- Ag7Cu (space group I4/mmm): SevenNet-0 (machine-learned potential) (remark: doubtful) Voigt-Reuss-Hill Poisson ratio ν_VRH 0.415, isotropic aggregate VP 3.439 km s⁻¹, polycrystalline shear wave velocity 1.310 km s⁻¹, θD from the mean sound velocity 170.8 K
- Pd7Pb (space group Fm-3m): DFT (PBEsol) Voigt-Reuss-Hill Poisson ratio ν_VRH 0.387, isotropic aggregate VP 4.338 km s⁻¹, polycrystalline shear wave velocity 1.864 km s⁻¹, θD from the mean sound velocity 251.7 K
- AgRh7 (space group Fm-3m): BEEF-vdW Voigt-Reuss-Hill Poisson ratio ν_VRH 0.281, isotropic aggregate VP 5.456 km s⁻¹, polycrystalline shear wave velocity 3.010 km s⁻¹, θD from the mean sound velocity 407.3 K
- Ca2C (space group Fm-3m): optB86b-vdW Voigt-Reuss-Hill Poisson ratio ν_VRH 0.271, isotropic aggregate VP 6.249 km s⁻¹, polycrystalline shear wave velocity 3.501 km s⁻¹, θD from the mean sound velocity 426.7 K
- AuNb3 (space group Pm-3n): optB88-vdW Voigt-Reuss-Hill Poisson ratio ν_VRH 0.352, isotropic aggregate VP 5.001 km s⁻¹, polycrystalline shear wave velocity 2.389 km s⁻¹, θD from the mean sound velocity 305.4 K; vs observed: Debye temperature 280 K (A15, calorimetric)
- YB12 (space group Fm-3m): r2SCAN meta-GGA Voigt-Reuss-Hill Poisson ratio ν_VRH 0.135, isotropic aggregate VP 12.16 km s⁻¹, polycrystalline shear wave velocity 7.896 km s⁻¹, θD from the mean sound velocity 1285 K; vs observed: Debye temperature 1040 K
- LiNi2 (space group Fd-3m): DFT-LDA Voigt-Reuss-Hill Poisson ratio ν_VRH 0.267, isotropic aggregate VP 6.470 km s⁻¹, polycrystalline shear wave velocity 3.646 km s⁻¹, θD from the mean sound velocity 537.2 K
- PdV3N (space group Pm-3m): DFT (PBEsol) Voigt-Reuss-Hill Poisson ratio ν_VRH 0.301, isotropic aggregate VP 7.268 km s⁻¹, polycrystalline shear wave velocity 3.878 km s⁻¹, θD from the mean sound velocity 566.9 K
- ordered W0.0625Mo0.9375 (space group Pm-3m): HSE06 hybrid DFT Voigt-Reuss-Hill Poisson ratio ν_VRH 0.294, isotropic aggregate VP 6.654 km s⁻¹, polycrystalline shear wave velocity 3.595 km s⁻¹, θD from the mean sound velocity 479.9 K
- ZrFeRhGa (space group F-43m): r2SCAN meta-GGA Voigt-Reuss-Hill Poisson ratio ν_VRH 0.280, isotropic aggregate VP 5.999 km s⁻¹, polycrystalline shear wave velocity 3.314 km s⁻¹, θD from the mean sound velocity 450.2 K
- CrRbCs2F6 (space group Fm-3m): LDA+U Voigt-Reuss-Hill Poisson ratio ν_VRH 0.326, isotropic aggregate VP 3.917 km s⁻¹, polycrystalline shear wave velocity 1.990 km s⁻¹, θD from the mean sound velocity 254.4 K
- CdBaNaSb (space group F-43m): r2SCAN meta-GGA Voigt-Reuss-Hill Poisson ratio ν_VRH 0.336, isotropic aggregate VP 2.794 km s⁻¹, polycrystalline shear wave velocity 1.388 km s⁻¹, θD from the mean sound velocity 144.7 K
- W3Ge (space group Pm-3n): N12 Voigt-Reuss-Hill Poisson ratio ν_VRH 0.283, isotropic aggregate VP 5.279 km s⁻¹, polycrystalline shear wave velocity 2.906 km s⁻¹, θD from the mean sound velocity 389.6 K
- AlTlCs2Cl6 (space group Fm-3m): r2SCAN meta-GGA Voigt-Reuss-Hill Poisson ratio ν_VRH 0.322, isotropic aggregate VP 3.072 km s⁻¹, polycrystalline shear wave velocity 1.575 km s⁻¹, θD from the mean sound velocity 167.1 K
- CoIr2W (space group Ama2): r2SCAN meta-GGA Voigt-Reuss-Hill Poisson ratio ν_VRH 0.275, isotropic aggregate VP 5.393 km s⁻¹, polycrystalline shear wave velocity 3.004 km s⁻¹, θD from the mean sound velocity 416.4 K
- PbRuLa3 (space group Pm-3m), same cell size and shape as La3RuSn: DFT (PBEsol) Voigt-Reuss-Hill Poisson ratio ν_VRH 0.299, isotropic aggregate VP 3.534 km s⁻¹, polycrystalline shear wave velocity 1.891 km s⁻¹, θD from the mean sound velocity 200.4 K
- NbAlBa2O6 (space group Fm-3m): r2SCAN meta-GGA Voigt-Reuss-Hill Poisson ratio ν_VRH 0.248, isotropic aggregate VP 7.029 km s⁻¹, polycrystalline shear wave velocity 4.068 km s⁻¹, θD from the mean sound velocity 576.7 K
- vacancy-ordered double perovskite Rb2SeBr6 (space group Fm-3m): DFT (PBEsol) Voigt-Reuss-Hill Poisson ratio ν_VRH 0.276, isotropic aggregate VP 2.353 km s⁻¹, polycrystalline shear wave velocity 1.309 km s⁻¹, θD from the mean sound velocity 136.9 K
- Ba2MnTeO6 (space group Fm-3m): r2SCAN meta-GGA Voigt-Reuss-Hill Poisson ratio ν_VRH 0.275, isotropic aggregate VP 5.807 km s⁻¹, polycrystalline shear wave velocity 3.234 km s⁻¹, θD from the mean sound velocity 446.1 K
- pyrochlore Ta2Pb2O7: r2SCAN meta-GGA Voigt-Reuss-Hill Poisson ratio ν_VRH 0.275, isotropic aggregate VP 5.565 km s⁻¹, polycrystalline shear wave velocity 3.101 km s⁻¹, θD from the mean sound velocity 426.0 K
- Ta3Fe (space group Pm-3n): HISS Voigt-Reuss-Hill Poisson ratio ν_VRH 0.401, isotropic aggregate VP 4.492 km s⁻¹, polycrystalline shear wave velocity 1.825 km s⁻¹, θD from the mean sound velocity 245.1 K
- YbKBr3 (space group Pm-3m): HSE06 hybrid DFT Voigt-Reuss-Hill Poisson ratio ν_VRH 0.282, isotropic aggregate VP 3.025 km s⁻¹, polycrystalline shear wave velocity 1.668 km s⁻¹, θD from the mean sound velocity 167.8 K
- rocksalt KH: DFT (PBEsol) Voigt-Reuss-Hill Poisson ratio ν_VRH 0.198, isotropic aggregate VP 4.418 km s⁻¹, polycrystalline shear wave velocity 2.712 km s⁻¹, θD from the mean sound velocity 318.0 K
- TiZnBr6 (space group Fm-3m): vdW-DF Voigt-Reuss-Hill Poisson ratio ν_VRH 0.338, isotropic aggregate VP 3.536 km s⁻¹, polycrystalline shear wave velocity 1.749 km s⁻¹, θD from the mean sound velocity 176.2 K
- IrV3N (space group Pm-3m): HSE06 hybrid DFT Voigt-Reuss-Hill Poisson ratio ν_VRH 0.352, isotropic aggregate VP 6.521 km s⁻¹, polycrystalline shear wave velocity 3.116 km s⁻¹, θD from the mean sound velocity 461.5 K
- Rn (space group Fm-3m), relaxed from fcc: rVV10 Voigt-Reuss-Hill Poisson ratio ν_VRH 0.291
- CdCu4Ti (space group F-43m), same cell size and shape as ZrCu4Cd: HSE06 hybrid DFT Voigt-Reuss-Hill Poisson ratio ν_VRH 0.299, isotropic aggregate VP 4.433 km s⁻¹, polycrystalline shear wave velocity 2.373 km s⁻¹, θD from the mean sound velocity 322.7 K
- W3Sn (space group Pm-3n): r2SCAN meta-GGA Voigt-Reuss-Hill Poisson ratio ν_VRH 0.301, isotropic aggregate VP 5.030 km s⁻¹, polycrystalline shear wave velocity 2.682 km s⁻¹, θD from the mean sound velocity 348.6 K
- AlFeGe (space group I4mm): HSE06 hybrid DFT Voigt-Reuss-Hill Poisson ratio ν_VRH 0.244, isotropic aggregate VP 6.218 km s⁻¹, polycrystalline shear wave velocity 3.616 km s⁻¹, θD from the mean sound velocity 507.7 K
- VCsN2 (space group Fd-3m): B3LYP Voigt-Reuss-Hill Poisson ratio ν_VRH 0.306, isotropic aggregate VP 6.118 km s⁻¹, polycrystalline shear wave velocity 3.235 km s⁻¹, θD from the mean sound velocity 408.1 K
- TaRb2Br6 (space group Fm-3m), same cell size and shape as Cs2TaBr6: WC Voigt-Reuss-Hill Poisson ratio ν_VRH 0.246, isotropic aggregate VP 1.969 km s⁻¹, polycrystalline shear wave velocity 1.143 km s⁻¹, θD from the mean sound velocity 117.8 K
- BiNa2Cs (space group Fm-3m): PBEsol+D3 Voigt-Reuss-Hill Poisson ratio ν_VRH 0.249, isotropic aggregate VP 2.525 km s⁻¹, polycrystalline shear wave velocity 1.461 km s⁻¹, θD from the mean sound velocity 151.0 K